r²SCAN gives Y4GeAs2 in I-42d an Y 4d partial density of states at the Fermi level per eV per Y atom of 0.81, a Ge 4s partial density of states at the Fermi level per eV per Ge atom of 0.007, a Ge 4p partial density of states at the Fermi level per eV per Ge atom of 0.12, an As 4s partial density of states at the Fermi level per eV per As atom of 0.008 and an As 4p partial density of states at the Fermi level per eV per As atom of 0.096. r²SCAN gives titanium tungsten carbide (Ti5WC5) in C2/m, #12 a volume per atom of 11 Å^3/atom. r²SCAN predicts that hafnium iron germanide (HfFe6Ge6) in Immm, #71 has a magnitude of the Fe spin magnetic moment with spin-orbit coupling of 2.50 μB. r²SCAN gives TiTa5Mo6 intermetallic in Immm, #71 an interband imaginary permittivity ε″ at 0.5 eV of 58, an interband imaginary permittivity ε″ at 0.75 eV of 35, an interband imaginary permittivity ε″ at 1 eV of 31, an interband imaginary permittivity ε″ at 1.25 eV of 29, an interband imaginary permittivity ε″ at 1.5 eV of 16 and an interband imaginary permittivity ε″ at 2 eV of 15. r²SCAN gives Hf4Ir3Pd intermetallic in Pm, #6 a reflectivity for light of wavelength 450 nm of 48 %, a reflectivity for light of wavelength 550 nm of 46 %, a reflectivity for light of wavelength 633 nm of 46 % and a reflectivity for light of wavelength 650 nm of 46 %. r²SCAN gives Sc3NiRu2 in Cmmm an interband imaginary permittivity ε″ at 3 eV of 12 and an interband imaginary permittivity ε″ at 5 eV of 13. r²SCAN+rVV10 predicts that C3H10Cl2N2O4 in P-1, #2 has a per-atom electron population of the occupied C(2p) states of 3.0, a barycentre of the filled part of the C 2p band referenced to the valence band edge E_v of -4.57 eV, a per-atom electron population of the occupied H(1s) states of 0.6, a barycentre of the filled part of the H 1s band referenced to the valence band edge E_v of -5.23 eV, a per-atom electron population of the occupied O(2p) states of 4.7 and a barycentre of the filled part of the O 2p band referenced to the valence band edge E_v of -2.62 eV. HSE06 gives calcium manganese niobium oxide (Ca2MnNb2O8) in C2/c, #15 a highest Mn on-site moment magnitude within atom-centered spheres of 4.24 μB.